DFT results

Within scalar-relativistic r2SCAN, the isolated neutral Cs–Hf diatomic system (lowest unrestricted SCF solution located) is found to have a net unpaired electron count at an internuclear distance of 1 Å of 1, a net unpaired electron count at an internuclear distance of 1.1 Å of 1, a net unpaired electron count at an internuclear distance of 1.2 Å of 1, a net unpaired electron count at an internuclear distance of 1.3 Å of 3, a net unpaired electron count at an internuclear distance of 1.4 Å of 5 and a net unpaired electron count at an internuclear distance of 1.5 Å of 3.
Within HSE06 ΔSCF on r2SCAN+rVV10 geometries, an N atom (bonded to H and 2 C, and to Al of the surface) of intact adsorbed HNMe2 on bare, unpassivated (0001) surface of the α polymorph of Al2O3 (coverage = 0.73/nm2) (remark: not checked against measurements) is found to have a core-level N 1s binding-energy shift (relative to N bonded to H and 2 C in gaseous HNMe2) of 1.51 eV.
Within r2SCAN + T-matrix and Boltzmann transport, F substituting for As in AlAs (q = +2, F relaxed off-site, no electron–phonon scattering, defect density 1e20 cm⁻³) (remark: this method missed its lab check on dopants that give free carriers; the defect's scattering is probably a little low) is found to have an average defect scattering rate of 0.5 THz phonons from the force-constant difference alone of 0.079 ns⁻¹, an average defect scattering rate of 1 THz phonons from the force-constant difference alone of 1.6 ns⁻¹, an average defect scattering rate of 1.5 THz phonons from the force-constant difference alone of 14 ns⁻¹, an average defect scattering rate of 2 THz phonons from the force-constant difference alone of 120 ns⁻¹, an average defect scattering rate of 3 THz phonons from the force-constant difference alone of 100 ns⁻¹ and an average defect scattering rate of 4 THz phonons from the force-constant difference alone of 110 ns⁻¹.
the gas-phase abstraction Ir(MeCp)(chd) + NH2 → Ir(cyclo[CH2CHCHCHCHCH])(MeCp) + NH3 (chd: 1,3-cyclohexadiene) was studied in r2SCAN-D4//ωB97X-D3(BJ) (remark: the same calculation in ωB97M-V missed its lab check on transition metals' reaction enthalpies), where its enthalpy change of the reaction at 298 K equals -77.7 kJ mol⁻¹.
the gas-phase dissociation HCOOMe → OCH3 + HCO (parent molecule: methyl formate) was studied in r2SCAN-D4//ωB97X-D3(BJ) (remark: not checked against measurements), where its bond dissociation energy (BDE) at 0 K equals 4.04 eV.
An O atom (bonded to 2 In and 2 Ga; to 2 In and 1 Ga without the defect; 3.41 Å from the defect) at interstitial H (charge -1; as a hydroxyl; nearest metals Ga at 2.4 Å, In at 2.5 Å, Zn at 2.6 Å, In at 2.6 Å and Ga at 3.5 Å) in amorphous InGaZnO4 quenched at 3 K/ps was studied in r2SCAN (remark: such values missed their lab check; a learned potential made the glass; metals trap two of the electrons, and in HSE06 such forms are almost never as stable as charge +1; includes a lasting rearrangement of the glass), where its ¹⁷O quadrupolar coupling constant C_Q equals -1.55 MHz and its electric field gradient asymmetry parameter equals 0.17.
the gas-phase dissociative electron attachment e⁻ + BF3(SMe2) → BF3⁻ + Me2S was studied in B2GP-PLYP-D3(BJ)//ωB97X-D3(BJ) (remark: not checked against measurements), where its reaction threshold energy from thermochemistry at 0 K equals 0.98 eV.
An O atom (neighbours Ga at 1.95 Å (which has 4 O), Ga at 1.96 Å (3 O), Zn at 1.97 Å (4 O), Zn at 2.15 Å (4 O); 1.69 Å from the defect) at an O vacancy holding one H (charge 0; as H on metal; the missing O was bonded to 3 Ga; nearest metals Ga at 1.7 Å, Ga at 1.9 Å, Ga at 2.1 Å, Zn at 2.6 Å and Zn at 3.4 Å) in amorphous Ga-Zn mixed oxide with a molar Ga-to-Zn ratio of 1:2 was studied in HSE06 on r2SCAN geometries (remark: a learned potential made the glass; it may ionize in a larger cell; this form is never the stable one in HSE06), where its s-like net spin within the atom's PAW radius equals 0.009 electrons and its l = 1 projected spin population in the atom's PAW augmentation sphere equals 0.048 electrons.
Within r2SCAN+rVV10//rev-vdW-DF2, the reaction COOH* → COH* + O* on Co(0001) (remark: the same calculation in rev-vdW-DF2 missed its lab check) is found to have a barrier height from the adsorbed reactant to the transition state of 0.91 eV.
The reaction H2 → H* + H* on amorphous MoO3 with 4.1 OH per nm² (a model of molybdenum's native oxide) (1.46 nm² cell, gas at 10 Pa) was studied in transition-state theory on r2SCAN+rVV10 (remark: this method missed its lab check on barriers; one patch of a glass that a learned potential made; the product can fall back, so it assumes a further step that takes 1 s; with estimated vibrations), where its common logarithm of the net per-site reaction rate in s⁻¹ at 150 °C, competition from other reactions ignored equals -24.9, its common logarithm of the net per-site reaction rate in s⁻¹ at 250 °C, competition from other reactions ignored equals -22.3, its common logarithm of the net per-site reaction rate in s⁻¹ at 350 °C, competition from other reactions ignored equals -20.6 and its common logarithm of the net per-site reaction rate in s⁻¹ at 450 °C, competition from other reactions ignored equals -19.4.
The Zn interstitial in 4H-SiC [P63mc, #186] (4H structure, charge state +2, orientationally averaged, electron-phonon scattering not included) was studied in PBEsol (partly with r2SCAN force constants) + T-matrix and Boltzmann transport (remark: the same calculation in r2SCAN missed its lab check on dopants that give free carriers; the defect's scattering is probably a little low; rough, as it's largely extrapolated to long waves), where its phonon thermal conductivity at 300 K and a defect density of 1 × 10²¹ cm⁻³ equals 62.9 W/m·K.
A pair made of substitutional Ge and the N interstitial in Si (charge -1, C1 symmetry, local vibrational mode: the 2nd highest of 2) was studied in r2SCAN, where its ν_harm(¹⁵N) − ν_harm(¹⁴N) for isotopic substitution of the defect N equals -4.1 cm^-1.
Within HSE06 ΔSCF on r2SCAN+rVV10 geometries, a Cl atom (in Cl3Ti; bonded to Ti) of the adsorbed product of the step O-H* + TiCl4 → O-TiCl3* + HCl on hydroxylated monoclinic HfO2(-111), with 2.3 terminal OH and 2.3 bridging OH per nm² (coverage 0.76 per nm²) (remark: its lab check passed, but had no case like this; the product may have lower forms) is found to have a Cl 2p3/2 core-level binding energy (CLBE, from the surface's pre-adsorption vacuum level, aligned to one measured peak) of 203.25 eV.
A Hf atom (bonded to 4 N, and to 2 Ru of the surface) of intact adsorbed Hf(NMe2)4 on Ru(0001), with a full layer of H in fcc hollows (coverage 0.99 per nm²) was studied in r2SCAN on r2SCAN+rVV10 geometries (remark: partly dissociated, with a bond stretched by over 18%; a bond of the surface opens), where its Q_Bader of Hf (ground state) equals 2.27 e, its Bader charge on core-ionised Hf, counting the hole's positive charge equals 2.08 e and its adsorbate Bader electron gain in the core-hole state (overstates charge transfer) equals 0.89.
Within DD-r2SCAN, a N-on-B antisite defect in zincblende BN (lowest-energy configuration for each charge state) (remark: not checked against measurements) is found to have an algebraically smallest eigenvalue of Pij, the elastic dipole tensor, in the +1 charge state with EF at the valence-band edge (positive if the crystal expands) of -4.3 eV, an intermediate principal value of the elastic dipole tensor (positive = expansive) for charge state +1, Fermi level at the VBM of -4.3 eV and a largest elastic dipole eigenvalue at charge +1, Fermi energy at the valence-band maximum (positive if the lattice expands) of 18.8 eV.
NHN(ads) on Rh(111) was studied in optB88-vdW//rev-vdW-DF2 (remark: the same calculation in rev-vdW-DF2 missed its lab check), where its reaction energy of formation from gaseous NH3 and gaseous H2 equals 1.52 eV.
the F_O defect in a-In-Zn-O (In/Zn = 5/1) (at an O site originally bonded to Zn at 2.04 Å, In at 2.27 Å, In at 2.32 Å, In at 2.43 Å, In at 2.53 Å, Fermi level at the conduction band minimum, against ½F2 and ½O2) was studied in HSE06 (relaxed in HSE06) (remark: a learned potential made the glass; not checked against measurements; one site in one model), where its energy required to form the defect in charge state +1 equals -1.72 eV and its energy required to form the defect in charge state -1 equals 0.55 eV.
Within ωB97M-V/C-PCM//B3LYP-D4 with no outer waters, the reaction [Bi(H2O2)(OH)(H2O)4]²⁺ + HO2⁻ ⇌ [Bi(HO2)2(H2O)4]⁺ + H2O in aqueous solution (ligand, in any protonation state: peroxide) (remark: the same calculation in ωB97M-V/SMD missed its lab check) is found to have a log K for binding at 25 °C of 28.7.
the gas-phase reaction HfCl4 + Si(NH2)4 → Hf(NHSi(NH2)3)Cl3 + HCl (second reactant: a molecular model of an amino group; surface modeled: silicon nitride) was studied in ωB97X-D3(BJ) (remark: another of the model's groups binds in the highest saddle, which may lie too low), where its entropy of activation at 298 K and 1 bar (singlet pathway, from separated reactants) equals -170.8 J/(mol K) and its zero-point energy correction to the activation enthalpy from separated reactants (singlet pathway) equals -3.0 kJ mol⁻¹.
The S interstitial in Pd [Fm-3m, #225] (energetically preferred site, S with 6 neighboring Pd) was studied in r2SCAN (remark: run without spin, though r2SCAN would give the crystal moments), where its nearest S–Pd separation equals 2.17 Å and its distance from S to the nearest ideal Pd lattice site equals 1.96 Å.
Within HSE06-D3(BJ)//r2SCAN+rVV10 with a ωB97M-V cluster correction, the reaction Cl* + H* → HCl(g) (recombinative desorption) at two neighbouring atoms of a step's edge (Ge-Cl and Ge-H) on Si(001)-(2×1):H surface with SB steps of the nonrebonded type, bare only at the reaction site (lateral cell area of 4.73 nm²) (remark: r2SCAN+rVV10 missed its lab check on barriers; a spin crossing wasn't calculated; a state with two lone dangling bonds may have a lower, spin-polarized form; the saddle may be that of another motion) is found to have an E_act of 2.23 eV and a backward barrier from the adsorbed products of 0.08 eV.
Within r2SCAN, Heusler AlZrNi2 (remark: not checked against measurements; the lattice has imaginary phonons at 295 K in one or more functionals) is found to have a spin-summed Fermi surface area of 32.2 Å⁻², a Fermi velocity averaged over the Fermi surface of 3.98 ×10⁵ m/s and a DOS at EF of 0.768 states/(eV atom).
Within B3LYP-D4/C-PCM with no outer waters, [MnF(H2O)5]⁺(aq) (octahedral sextet, five unpaired electrons) is found to have an O–H distance for the bond involving the most positive hydrogen atom of 0.971 Å, a ZPE of 314.8 kJ mol⁻¹ and a coordination number of the Mn center of 6.
the gas-phase reaction RhHBr2 → RhBr + HBr was studied in ωB97M(2)//PBE0-D3(BJ) (remark: not checked against measurements; the saddle lies below the separated products; the functionals disagree widely; a ground state's spin is unsure; the program warned about an electronic state; the products need a change of spin), where its one-step enthalpic barrier at 298 K equals 110.2 kJ mol⁻¹.